Computed values

compound; method; log₁₀[ρ_c/(Ω cm²)]
As-on-Si defect in atomic layer 4 (site 4, next to 4 Si atoms) of the Si/amorphous Ti0.50Si0.50 junction, sample 9; a tunnelling model on HSE06+SOC; -9.47
Si-site In at the junction of amorphous Ti0.50Si0.50 with Si (sample no. 10, layer 1, site no. 1, local environment: 1 Ti, 4 Si); a tunnelling model on HSE06+SOC; -8.15